Formula & Symmetry & Case & Method & Remark & Result \\
\hline
ordered Ag2Te0.5S2.5 & I4/m & - & PET-OMat-S (machine-learned potential) & - & ΔHf 0.0 eV/atom \\
Sc5ZrAu4 & P4/mmm & (110) surface, 4.7 Å film & DFT (PBEsol) & - & E_surf 1.2 J m-2 \\
Co2V2O7 & C2/m & (110) surface, 9.8 Å film & HSEsol & - & highest spin moment of any atom 2.712 Bohr magnetons \\
BaIn2Te4 & P4/nbm & (1 0 1) facet, 13.6 Å thick layer & DFT (LDA) & - & E_vac − E_VBM 5.5 eV \\
Hf6AlAs2 & P-62m & - & DFT (PBEsol) & - & elastic stiffness coefficient c33 191.1 GPa; elastic stiffness coefficient c44 85.50 GPa; highest Γ-point phonon frequency of the simulation cell 444.1 cm⁻¹; VRH Poisson's ratio 0.273; vL (polycrystal) 4.411 km s⁻¹; transverse elastic wave velocity in the polycrystal 2.465 km s⁻¹ \\
Sr3In2As4 & C2/m & neutral Sr monovacancy (10-fold site), periodic cell with 27 atoms & DFT (r2SCAN) & - & average outward displacement of the defect's nearest neighbors 0.041 angstrom; largest atomic shift in the host crystal 0.135 angstrom \\
La5Ir2O12 & C2/m & Ir-site Ru, on 1 of 4 sublattice sites & DFT (r2SCAN) & doubtful: the cells may be in different spin or electronic states, so their differences needn't come from the stated change & substitutional energy -1.4 eV \\
NiAuIn4 & P4/mmm & neutral H at an interstitial site, periodic cell with 24 atoms & DFT (r2SCAN) & - & electronic DOS in a window of about ±0.4 eV centered on the Fermi energy 0.346 states/eV per atom \\
Y4Ir4Ga & C2/m & neutral Ga-on-Ir antisite (9-fold site), 27-atom cell, from the pure elements & DFT (r2SCAN) & - & defect formation energy 0.3 eV \\
ordered Ge0.6Si0.4 & I41/amd & neutral interstitial Ge, 30-atom supercell, Ge-rich conditions & DFT (r2SCAN) & - & defect formation energy 4.0 eV \\
KYRuH6 & F-43m & neutral Y monovacancy, periodic cell with 72 atoms & hybrid DFT (HSE06) & - & average outward displacement of the defect's nearest neighbors 0.280 angstrom; largest atomic shift in the host crystal 0.363 angstrom \\
TaGe & P213 & - & hybrid DFT (HSE06) & - & computed energy band gap 0.0 eV \\
Ba7Bi3O2 & I4/mmm & Bi-site Sb (9-fold site), on 1 of 6 sublattice sites & r2SCAN+SOC & doubtful: it includes the strain energy of another functional's geometry & substitutional energy -0.4 eV \\
Sr2PtNSb & P4/mmm & Sb-site In, on 1 of 6 sublattice sites & DFT (PBEsol) & - & substitutional energy 1.2 eV \\
CrCo2Ga Heusler alloy & - & Cr-site Fe, on 1 of 8 sublattice sites & DFT (r2SCAN) & - & electronic DOS in a window of about ±0.4 eV centered on the Fermi energy 0.821 states/eV per atom; DOS spin polarization near EF 43.66 %; total spin moment per cell 27.13 Bohr magnetons; highest spin moment of any atom 2.964 Bohr magnetons \\
CoNi2Te2 & Ibam & (0 1 0) facet, 20.7 Å thick layer & HISS & doubtful: it includes the strain energy of another functional's geometry & E_surf 0.4 J m-2 \\